ordered Mg0.5Cd0.5S in R3m, +1% uniaxial strain parallel to [0001]
functional: r2SCAN
lowest optical-branch frequency at the BZ center (negative for an imaginary mode): 60.78 cm^-1
mean phonon thermal conductivity κph at a temperature of 300 K: 13.24 W m-1 K-1
lattice thermal conductivity perpendicular to the c axis at room temperature: 14.97 W m-1 K-1
c-axis κ_lat at room temperature: 9.790 W m-1 K-1
isotopically pure lattice thermal conductivity κ_pure at room temperature, averaged over x, y and z: 13.79 W m-1 K-1

Hf2Nb2Cu in I4/mmm
functional: r2SCAN
phonon-limited in-plane resistivity ρab at room temperature: 24.63 μΩ·cm
c-axis electron-phonon resistivity at room temperature: 62.36 μΩ·cm
electron-phonon coupling constant λ: 0.638
electron MFP at room temperature: 3.329 nm

ordered Mg0.5Hg0.5S in R-3m
functional: r2SCAN+D3(BJ)
lowest optical-branch frequency at the BZ center (negative for an imaginary mode): 83.14 cm^-1
mean electronic dielectric constant ε∞: 5.440
direction-averaged n(0): 2.332
birefringence Δn (ne − no): 0.829

InGa2Al2N5 in I-4m2
functional: r2SCAN
electron band mass: 0.22 m_0